Calculations on ZrTi2Se6 in P-3m1 with HSE06+D3(BJ) yield a calculated energy gap of 0.00 eV. Calculations on Cu2SiS3 in Cmc21, No. 36 (+2% [100] uniaxial strain) with B3LYP yield a calculated energy gap of 2.75 eV. Measurements on unstrained Cu2SiS3 (phase not stated) find a band gap of 2.56 eV. With PBEsol, we obtain for CdBeSe2 in P-4m2, No. 115 (+1% isotropic strain within the (001) plane) a calculated energy gap of 1.47 eV. Calculations on AgCuCa10 in I4/mmm, No. 139 with BEEF-vdW yield a calculated energy gap of 0.00 eV. Calculations on tetragonal YC2 in I4/mmm (+1% uniaxial strain along [110]) with PBEsol yield a calculated energy gap of 0.00 eV. Experimentally, unstrained YC2 (CaC2 type (C11a), body-centred tetragonal, I4/mmm) has a band gap of 0 eV (a metal, no gap). With DD-r²SCANH+SOC, we obtain for Ag3SiF7 in Cm, No. 8 (+1.5% isotropic strain within the (100) plane) a calculated energy gap of 4.97 eV. With r²SCAN+D3(BJ)-ATM+SOC, we obtain for CsBr2 in C2/m, No. 12 a calculated energy gap of 2.09 eV. Calculations on HfSb2 in P4/nmm (+6.75% shear strain between [110] and [001]) with rMS-RPBEl yield a calculated energy gap of 0.00 eV. With GLLB-SC, we obtain for Ca2Zn4S2TeSe3 in C2 a calculated energy gap of 2.50 eV. Calculations on ZnPd3O6 in Cmmm, No. 65 with HSE06 yield a calculated energy gap of 1.09 eV. Calculations on La4Mg6CaBa in I4/mmm, No. 139 with MS0 yield a calculated energy gap of 0.00 eV. With HSE06, we obtain for NaI2 in C2/m, No. 12 a calculated energy gap of 2.81 eV. Calculations on BaPtGe3 in Fmm2 with HSE06 yield a calculated energy gap of 0.00 eV. With HSE06, we obtain for TlCaSbBr2Cl4 in C2, No. 5 ([001] axis strained by +3%, remaining dimensions unchanged) a calculated energy gap of 3.71 eV. Calculations on Sr6SnSiO2 in Fm-3m with optPBE-vdW yield a calculated energy gap of 0.00 eV. With GW (G0W0@HSE06), we obtain for MoV2TiO6 in R3, No. 146 (remark: doubtful) a calculated energy gap of 1.04 eV.